- diamond cubic Si (Fd-3m), platinum substitutional (Pt_Si), net spin 1 μB at charge +1 and 0 μB at charge 0: HISS (remark: the spin is unsure; other motions may carry the capture; the carrier changes its orbital on the way; such barriers missed their lab check, and real ones can be far lower) Marcus barrier for electron capture in charge state +1 0.84 eV
- Σ3 (112)[1-10] symmetric tilt grain boundary in bcc Ta: GGA-PBEsol (remark: the same calculation in r2SCAN missed its lab check) interfacial energy of the grain boundary 0.272 J/m2
- oxygen interstitial defect in amorphous In-Ga-Zn oxide of metal composition In:Ga:Zn = 2:1:1, at a site where it rests at charge 0 as a peroxide ion, with O bonded to In at 2.25 Å, In at 2.38 Å, In at 2.43 Å, and O bonded to In at 2.27 Å, Ga at 2.34 Å, In at 2.47 Å: HSE (remark: a learned potential made the glass; not checked against measurements, and a related check on crystals missed; a single hole may be bound too weakly; one site in one model; includes a lasting rearrangement of the glass) acceptor level (0/−1) below Ec 0.52 eV, double acceptor level (−1/−2) below Ec 0.99 eV, acceptor level (0/−1) above Ev 1.83 eV, double acceptor level (−1/−2) above Ev 1.35 eV
- aqueous protolytic equilibrium [Sn(NH3)2(H2O)2]²⁺ ⇄ [Sn(NH3)2(OH)(H2O)]⁺ + H⁺: ωB97M-V/SMD//B3LYP-D4 with no outer waters and a literature proton hydration energy (remark: this method missed its lab check; the method's mean absolute error on like measurements is 4.1 log units) dissociation constant (pKa, 25 °C) 0.5, standard free energy of reaction (ΔG°_r, 25 °C) 3.1 kJ mol⁻¹
- 4H-SiC, substitutional boron impurity at the carbon site (B_C), 4H polytype, charge 0, spin 1/2, on the quasi-cubic site of C, about C1 symmetry, nucleus: C with 4 Si at 1.89 to 1.91 Å, 3.06 Å from the atom with the most spin, mean of 2 alike: r²SCAN on HSE06 geometries (remark: in a test radical the isotropic part was over 25% off the all-electron value) A_iso(¹³C) 23.2 MHz, dipolar ¹³C hyperfine coupling constant T (A∥ = a_iso + 2T) 10.7 MHz
- W(110) (clean surface), MoCl5 adsorbed on a full inhibitor layer of HCOOH (bound by HCOOH → CHO2* + ½ H2; 7.4 per nm²), 1.48 nm² cell, gas at 10 Pa: transition-state theory on r²SCAN+rVV10 (remark: not checked against measurements; with estimated vibrations) log10 θeq of the intact molecule at 400 °C, neglecting reactions -0.2
- the reaction 2 Ru(C6H6)(chd)(g) + 3 SiH3N(CH3)2(g) → Ru2Si3(s) + 2 C6H6(g) + 3 CH3NCH2(g) + 6 C2H2(g) + 8 H2(g), chd: 1,3-cyclohexadiene: ωB97M-V with measured sublimation enthalpies and rev-vdW-DF2's formation energy of the solid (remark: this method missed its lab check) ΔrH(298 K) 10.96 eV
- TiN/Hf0.5Zr0.5O2/TiN capacitor (polar Pca2_1 (001) film, (110) electrodes, short-circuited), 8 cation planes thick, ordered alloy, rock-salt TiN strained to fit the film, abrupt single-domain model, polarization counted from cubic fluorite, planes counted from the interface that the polarization points away from: r²SCAN+rVV10 (remark: not checked against measurements) polar cation–anion offset (out of plane, cation plane no. 2) 0.16 Å, polar cation–anion offset (out of plane, cation plane no. 3) 0.21 Å, polar cation–anion offset (out of plane, cation plane no. 4) 0.22 Å, polar cation–anion offset (out of plane, cation plane no. 5) 0.22 Å, polar cation–anion offset (out of plane, cation plane no. 6) 0.21 Å, polar cation–anion offset (out of plane, cation plane no. 7) 0.17 Å
- gas-phase reaction SiMe3(NHSiMe3) + NH3 → SiMe3(NH2) + SiMe3(NH2): transition-state theory on r²SCAN-D4//PBE0-D3(BJ) (remark: not checked against measurements; the barrier from the reactants' complex may be much higher) log10(k′/s⁻¹), with k′ the pseudo-first-order rate constant at 100 Pa co-reactant and 200 °C -15.4, log10(k′/s⁻¹), with k′ the pseudo-first-order rate constant at 100 Pa co-reactant and 300 °C -12.4, log10(k′/s⁻¹), with k′ the pseudo-first-order rate constant at 100 Pa co-reactant and 400 °C -10.3
- dimerized (100) face of Si0.5Ge0.5 (2×1 reconstruction, every dimer atom singly Cl-terminated), reaction Cl* + GeH4 → H* + GeH3Cl, 1.22 nm² cell, gas at 10 Pa: transition-state theory on r²SCAN+rVV10 (remark: this method missed its lab check on sticking probabilities; one random arrangement of the alloy) Arrhenius activation energy of the surface reaction starting from the adsorbed state at 250 °C 1.36 eV, log10 of the prefactor of the reaction from the adsorbed state in s⁻¹ at 250 °C 11.0, log k (base 10, k in s⁻¹) for the surface reaction from the adsorbed state at 250 °C -2.2, lg(k_rev/s⁻¹), T = 250 °C 1.3, log10 of the probability of reaction per gas-surface collision at 250 °C -15.1
- clean GaN(10-10) surface, reaction NH3(g) → NH2* + H* (dissociative adsorption; NH2 goes to the Ga atom and H to the N atom) at two bonded surface atoms (bare Ga and bare N), 1.32 nm² cell: rev-vdW-DF2//r²SCAN+rVV10 (remark: not checked against measurements) adsorption energy of the reactant before it reacts (negative values mean binding) -1.51 eV
- rutile TiO2–SiO2 with (110) superlattice ordering, 1 and 1 cation planes in turn, stress-free, space group Pmm2, the ideal rutile cell's axes a ≤ b: r²SCAN+rVV10 (remark: this method missed its lab check; the cell is polar, so this may be a frozen ferroelectric's response; undoped rutile TiO2 comes out much too soft) soft-mode frequency (E ∥ a) 205 cm^-1, frequency of the soft mode polarized along b 205 cm^-1, soft-mode wavenumber along c 120 cm^-1, proportion of the ionic dielectric response along a arising from the soft phonon 0.49, ratio of the soft-mode dielectric strength to the ionic permittivity along b 0.49, soft-mode fraction of the ionic dielectric constant along c 0.37
- gas-phase reaction Hf(iPr)4 → Hf(iPr)3 + iPr: ωB97M-V//PBE0-D3(BJ) (remark: not checked against measurements) bond dissociation enthalpy at 298 K 313.0 kJ mol⁻¹, Gibbs free energy of reaction at 298 K and 1 bar 251 kJ mol⁻¹, Gibbs free energy of reaction at 500 K and 1 bar 208 kJ mol⁻¹, Gibbs free energy of reaction at 700 K and 1 bar 165 kJ mol⁻¹
- the reaction SiH3F* → SiH3* + F* on Ir(111): harmonic transition-state theory on RPBE//rev-vdW-DF2 (remark: it probably has a faster way to split; only an estimate, as no saddle converged; a reactant or product has no intact minimum) base-10 logarithm of the per-site reverse rate constant in s⁻¹ at 300 °C and unit coverages 13.1
- amorphous-phase HfSiO4, reaction Hf-O + H2O → Hf-OH + H-O of one molecule with one Hf-O bond, at one 2.07 Å bond picked as typical, with the attacked Hf bonded to 6 O, and the leaving O to 3 Hf at angles of 98° and 138° to the bond: r²SCAN on r²SCAN+rVV10 geometries (remark: barely checked against measurements; a learned potential made the glass; other bonds change too; probably about 0.2 eV too low, to judge by coupled cluster on molecules; the search is unsure in glasses with a metal; the attacked bond doesn't fully break) relative TS energy ΔETS (w.r.t. the gas-phase reactant and guest-free glass) 0.39 eV
- N atom transfer from adsorbed CH3N to the Al-terminated θ-CuAl2(001) surface, leaving CH3*: optB88-vdW//rev-vdW-DF2 (remark: the same calculation in rev-vdW-DF2 missed its lab check) ETS − EIS, with the adsorbed reactant as initial state 1.69 eV
- oxygen vacancy (V_O) in amorphous indium gallium zinc oxide with In:Ga:Zn = 2:1:3, Fermi level at the conduction band minimum, against ½O2: HSE06 (relaxed in HSE06) (remark: a learned potential made the glass; not checked against measurements) standard deviation among samples of the sum E_f(most stable site) + long-range Em, charge +2 0.34 eV
- vapor-phase reaction of CoCl2(TMEDA) with BH3 to form CoHCl(TMEDA) and BH2Cl, tmeda: tetramethylethylenediamine: collision-limit rate theory on PBE0-D3(BJ)//ωB97X-D3(BJ) (remark: not checked against measurements; no saddle was found, and the real rate may be far lower) upper bound on log10(k∞/cm³ molecule⁻¹ s⁻¹) at 100 °C -19.3, upper bound on log10(k∞/cm³ molecule⁻¹ s⁻¹) at 200 °C -16.8, upper bound on log10(k∞/cm³ molecule⁻¹ s⁻¹) at 300 °C -15.2, upper bound on log10(k∞/cm³ molecule⁻¹ s⁻¹) at 400 °C -14.1
- Ga-doped polar orthorhombic Hf0.5Zr0.5O2 (Pca2₁) with Ga on 6.25% of cation sites and charge-compensating vacancies on 1.56% of O sites, (001) film at -1% biaxial strain, one quasi-random Hf15Zr15Ga2O63 cell: r²SCAN+rVV10 average Z*_Born(Ga) 3.51 e, average Z*_Born(Hf) 5.21 e, average Z*_Born(Zr) 5.30 e, average Z*_Born(O) -2.61 e
- gas-phase dissociative ionization e⁻ + WF6(PMe3) → WF6⁺ + PMe3 + 2 e⁻: PBE0-D3(BJ)//ωB97X-D3(BJ) (remark: not checked against measurements) thermochemical reaction threshold ΔE(0 K) 14.39 eV
- near-interfacial N_Si defect with H incorporated in SiO2-on-Si(001), 2.8 Å into the Si from interface 1: HISS (remark: one site in one model; shallow levels aren't counted) defect charge stable across the Si bandgap 0.00 e
- HfB2 (P6/mmm), ruthenium diffusion via vacancies, on Hf's site, paired with a vacancy of Hf: PBEsol on r²SCAN geometries (remark: the same calculation in r2SCAN missed its lab check; may not be converged with the cell's size; a lower path may be missing) Q at fixed vacancy concentration 5.03 eV
- formation of the FeI⁺/I⁻ ion pair in electron collisions with free FeI2 molecules: r²SCAN-D4//ωB97X-D3(BJ) (remark: not checked against measurements) thermochemical reaction threshold ΔE(0 K) 8.01 eV
- hydroxylated α-Al2O3(0001), with 15.3 bridging OH per nm², reaction O-AlEt2* + H2O → O-AlEt(OH)* + C2H6 (co-reactant's ligand exchange; following O-H* + AlEt3 → O-AlEt2* + C2H6; the grafted Al is bonded to one O and one OH of the surface), 1.37 nm² cell: r²SCAN+rVV10 Al-O internuclear distance across the new bond in the optimized product structure 1.76 Å, H-O internuclear distance across the new bond in the optimized product structure 0.98 Å
- gas-phase dissociation Hf(OMe)4(NCMe)⁺ → Hf(OMe)4 + MeCN⁺, NCMe: acetonitrile: ωB97M-V//ωB97X-D3(BJ) (remark: not checked against measurements) dissociation energy at 0 K 4.26 eV
- Ar–Xe pair (neutral atoms, isolated), lowest electronic state found, relative to the separate atoms: scalar-relativistic ωB97M-V (remark: the same calculation in r2SCAN missed its lab check on noble gases' repulsion below 80 eV) V(r = 0.6 Å) 1008.2 eV, V(r = 0.7 Å) 612.9 eV, V(r = 0.8 Å) 399.5 eV, V(r = 0.9 Å) 271.9 eV, V(r = 1 Å) 190.5 eV, V(r = 1.1 Å) 135.0 eV
- B13C2 (R-3m), r2SCAN structure: PBEsol + Boltzmann transport with a constant relaxation time (remark: the same calculation in r2SCAN missed its lab check on Hall coefficients for a constant mean free path) weak-field ordinary Hall coefficient at 295 K with the magnetic field along the a axis 0.592 ×10⁻¹⁰ m³/C, ordinary weak-field Hall coefficient at 295 K with the field along the c axis (negative for electron-like carriers) -0.070 ×10⁻¹⁰ m³/C, ordinary Hall effect (OHE) coefficient averaged over orientations at 295 K (weak field, negative for electrons) 0.371 ×10⁻¹⁰ m³/C
- Ti–Sn pair (neutral atoms, isolated), lowest electronic state found, head-on collision, by centre-of-mass energy: scalar-relativistic CCSD(T) (remark: not checked against measurements; less sure, as one determinant describes the pair poorly) internuclear separation at closest approach for E = 1 eV 2.059 Å
- RuSi (Pm-3m), cleavage along the (100) plane, cut between atomic planes 1.46 Å apart, with Ru outermost on one side and Si on the other: RPBE on rescaled r²SCAN geometries (remark: not checked against measurements; may be of another magnetic state) work of cleavage into two relaxed (1×1) surfaces 5.24 J/m2, rigid decohesion energy (sum over both surfaces, no relaxation) 5.76 J/m2, σ_max of the rigid traction–separation curve (estimated at the r²SCAN peak position) 37.5 GPa
- amorphous TiO2 with 4.1 OH per nm², reaction O-H* + Hf(NMe2)4 → O-Hf(NMe2)3* + HNMe2 (Hf(NMe2)4 = tetrakis(dimethylamido)hafnium) at a full inhibitor layer of butanethiol (bound by BuSH + OH* → C4H9S* + H2O; 2.7 per nm²), 1.46 nm² cell: rev-vdW-DF2//r²SCAN+rVV10 (remark: not checked against measurements; a lower path may exist; a surface atom is drawn up, over an unknown barrier; from a constrained structure, not a true saddle; one patch of a glass that a learned potential made; the top may be a constrained point on the way into the layer) transition-state energy relative to the separated reactants -0.46 eV, inhibitor-induced shift in transition-state energy (inhibited minus uninhibited surface, each at its best site) 1.31 eV
- substitutional N at the O site in a-InGaZnO with In:Ga:Zn = 3:1:1, Fermi level at the conduction band minimum, against ½N2 and ½O2: HSE (remark: a learned potential made the glass; not checked against measurements, and a related check on crystals missed; a single hole may be bound too weakly) root-mean-square deviation of the formation energy from its site average, charge 0 0.28 eV
- the reaction CH3NC(CH2)N* → CH2CN* + CH3N* on Al-terminated RuAl(100): rev-vdW-DF2 C-N bond length in the transition state (breaking bond) 2.07 Å, ν_imag of the transition state (magnitude, slab frozen) 251 cm^-1, Q_ads^TS (Bader, net) -2.43 e, ZPE correction to Ea,fwd -0.10 eV